{"formula": "SrZn", "case": "(001) film, about 12 Å thick, with Cd for the outermost Zn", "xc": "r²SCAN", "DOS within ~0.2 eV of E_F [states/eV per atom]": 0.859}
{"formula": "tetragonal Ti3Co5Al2", "sg": "P4/mmm, no. 123", "case": "(110) face, 8.2 Å film", "xc": "GGA-PBEsol", "net magnetization [μB/atom]": 0.01}
{"formula": "orthorhombic Rh2Sb", "sg": "Pnma, no. 62", "case": "point defect V_Sb^0, 24-atom cell, Rh-rich", "xc": "OFR2", "remark": "doubtful: it includes the strain energy of another functional's geometry", "energy of formation [eV]": 2.61}
{"formula": "monoclinic Mg2GeSi2O8", "sg": "C2/m, no. 12", "xc": "MS1", "remark": "doubtful", "directionally averaged hole effective mass (harmonic mean) [m0]": 6.221}